Within LDA, Ru₂OsP₁₂ (ruthenium osmium phosphide) (space group P1, No. 1) (remark: doubtful) is found to have a hole conductivity effective mass (directional harmonic mean) of 0.563 m₀. Within r²SCAN, Sr2ZnNAs (space group P21/m) is found to have a hole conductivity effective mass (directional harmonic mean) of 0.246 m₀. Within PBEsol, MgKSbBr₂Cl₄ (space group C2, No. 5) is found to have a hole conductivity effective mass (directional harmonic mean) of 2.791 m₀, a Hill-averaged shear modulus G_H of 5.60 GPa, an isotropic Young's modulus in the Voigt–Reuss–Hill (VRH) scheme of 14.96 GPa, a largest normal-mode wavenumber at the simulation cell's Brillouin-zone center of 289.3 cm⁻¹, a formation energy referenced to the P312 phases of KMgSbCl₆ and KMgSbBr₆ of -0.562 meV atom⁻¹ and a VRH Poisson's ratio of 0.335. In3TaO4 (space group Imm2) was studied in PBEsol (remark: doubtful), where its hole conductivity effective mass (directional harmonic mean) equals 0.816 m₀. Within PBEsol+D3(BJ), ordered Sr₀.₅Ca₀.₅ZnCl₄ (space group I-4, No. 82) (remark: doubtful) is found to have a hole conductivity effective mass (directional harmonic mean) of 1.510 m₀. ordered AlAs₀.₆P₀.₂Sb₀.₂ (space group Cm, No. 8) was studied in PBEsol+D3, where its hole conductivity effective mass (directional harmonic mean) equals 0.338 m₀. ordered ZnGeP₁.₅As₀.₅ (space group C2, No. 5) was studied in LDA, where its hole conductivity effective mass (directional harmonic mean) equals 0.173 m₀. Within TASK, AuAlS₂ (gold aluminum sulfide) (space group R-3m, No. 166) is found to have a hole conductivity effective mass (directional harmonic mean) of 0.635 m₀. Within PBEsol, Cu4Zn2Si2S6TeSe (space group Pm) is found to have a hole conductivity effective mass (directional harmonic mean) of 0.357 m₀ and a formation energy referenced to the Cc phases of Cu₂ZnSiS₃Te and Cu₂ZnSiS₃Se of -0.147 meV atom⁻¹. BiBaLiI₃Cl₃ (space group P1, No. 1) was studied in r²SCAN (remark: doubtful), where its hole conductivity effective mass (directional harmonic mean) equals 0.764 m₀. LaY3Zr4O14 (space group R-3m) was studied in r²SCAN (remark: doubtful), where its hole conductivity effective mass (directional harmonic mean) equals 0.906 m₀. Within PBEsol, Ge₄Se₅O₃ (space group P1, No. 1) (remark: doubtful) is found to have a hole conductivity effective mass (directional harmonic mean) of 0.850 m₀. Within HISS, Hf₂PdNiSi₂ (hafnium palladium nickel silicide) (space group R3m, No. 160) is found to have a hole conductivity effective mass (directional harmonic mean) of 0.479 m₀, a Hill-averaged shear modulus G_H of 84.66 GPa, an isotropic Young's modulus in the Voigt–Reuss–Hill (VRH) scheme of 217.3 GPa, an elastic modulus C11 of 283.9 GPa, an elastic modulus C12 of 114.7 GPa and an elastic modulus C13 of 100.5 GPa. Within r²SCAN, CuInS2 (space group Pna21) is found to have a hole conductivity effective mass (directional harmonic mean) of 0.272 m₀. Experiment gives CuInS2 (roquesite, I-42d) a hole mass of 1.3 m_e (Hall effect). MgHfN₂ (magnesium hafnium nitride) (space group P3m1, No. 156) was studied in PBEsol (remark: doubtful), where its hole conductivity effective mass (directional harmonic mean) equals 0.502 m₀. PtTeSeS₃ (space group P-1, No. 2) was studied in AK13, where its hole conductivity effective mass (directional harmonic mean) equals 1.056 m₀.